Tc2ReC (space group P-6m2, No. 187) by r²SCAN => ρ 13.48 g/cc, cohesive energy (E_coh) 6.98 eV per atom, Fermi-level density of states 0.532 per eV per atom